DFT results

| Compound | Space group | System | measured | Method | Remark | Result |
|---|---|---|---|---|---|---|
| (021) La1 Mo16 O48 Y15 surface | Cm, no. 8 | - | - | r²SCAN+U | - | surface energy 1.61 J/m2 |
| Hf2 Sc1 Sn1 | Cmcm, no. 63 | - | - | r2SCAN | - | net moment 0.00 μB/atom |
| Mg8Cd8Te3Se12S | C2 | (22-1) surface | - | r2SCAN | - | surface energy 0.42 J/m2 |
| (0001) 4H-SnSe2 surface | - | - | SnSe2 (P-3m1): electron affinity 5.18 eV (n-type) | r²SCAN+rVV10 | - | semilocal electron affinity 5.61 eV; semilocal ionisation energy 6.05 eV |
| (123) Se4 Si1 Zn2 surface | I-4, no. 82 | - | - | r²SCAN+rVV10 | - | surface energy 0.73 J/m2 |
| ScCuIn2 | Cmcm | - | - | r²SCAN+rVV10 | - | energy of formation -0.34 eV/atom |
| In2SeS2 | Cc | - | - | DD-r²SCANH with spin-orbit coupling | - | calculated band gap 2.59 eV |
| (110) N4 Y1 Zr4 surface | I4/m, no. 87 | - | - | r²SCAN+rVV10 | - | work function 2.65 eV |
| O9 Ta2 Zn4 | P-3c1, no. 165 | - | - | a calculation of effective masses (r²SCAN on HSE06's structure, without spin-orbit coupling) | - | mean hole mass 1.69 mₑ; hole mass in the lightest direction 1.55 mₑ; hole mass in the heaviest direction 2.07 mₑ; density-of-states mass of the holes 2.76 mₑ; holes' distance to the next band at their edge 0.32 eV; holes' least distance to the next band, among the states near their edge 0.00 eV |
| Ag2 Ga1 In1 S3 Se1 | P1, no. 1 | - | - | derived from a search for surface states (r²SCAN) | may differ on a face or cut of like energy | share of the crystal's semilocal gap that the face keeps 100 % |
| monoclinic HfO2 | - | interstitial Fe (Fe_i) | - | r²SCAN, against HSE06's band edges | - | defect's donor level, below the conduction-band bottom 1.43 eV; defect's acceptor level, above the valence-band top 4.65 eV; defect's deepest level, from the nearer band edge 2.45 eV |
| Ba1 Na2 O6 Si2 | P21, no. 4 | - | - | the study of doping limits (r²SCAN, against HSE06's band edges) | - | n-type doping limit below the conduction-band bottom 0.99 eV; p-type doping limit above the valence-band top 1.22 eV |
| Cu1 O8 P2 Sr1 Zn1 | P-1, no. 2 | - | - | r2SCAN | - | energy of formation -2.33 eV/atom |
| Ca2AlCrO5 | Ima2 | - | - | HSE06 | - | calculated least direct gap 4.51 eV |
| (0001) Ge1 Na2 O6 Te1 surface | P-31c, no. 163 | - | - | r²SCAN+rVV10 | - | semilocal electron affinity 1.09 eV; semilocal ionisation energy 5.10 eV |
| Ag2GaAlS4 | I-4 | - | - | HSE06 | - | calculated band gap 2.74 eV |
| Nb6C5 | Pmmm | (210) surface | - | r2SCAN | - | surface energy 2.20 J/m2 |
| (001) Ga2 O6 Sr3 surface | P21, no. 4 | - | - | r²SCAN+rVV10 | - | semilocal ionisation energy 4.95 eV; semilocal electron affinity 1.32 eV |
| Fe14 Ge1 In1 | P4/mmm, no. 123 | - | - | r2SCAN | - | net moment 2.36 μB/atom |
| Ba24 Cr1 O40 Si7 | I-4m2, no. 119 | - | - | r2SCAN | - | bulk modulus 83 GPa |
| Au3 Bi2 Rb3 | R-3m, no. 166 | - | - | r²SCAN+rVV10 | - | net moment 0.00 μB/atom |
| (10-11) As2 Cd1 O6 surface | P-31m, no. 162 | on: cation | - | r2SCAN | - | adsorption energy of CO on a metal or metalloid ion -0.54 eV; adsorption energy of H2O on a metal or metalloid ion -1.24 eV; adsorption energy of CO on a metal or metalloid ion less that of H2O 0.70 eV |
| Se1 Te1 | P1, no. 1 | interstitial Zn (Zn_i) | - | the study of a defect (r²SCAN+rVV10, against HSE06's band edges) | - | defect's formation energy in mid-gap, under the growth that favours it 2.03 eV; interstitial's formation energy in mid-gap, from its element 0.38 eV |
| O6 Sb2 U1 | C2/m, no. 12 | - | - | HSE06 | - | calculated least direct gap 2.60 eV |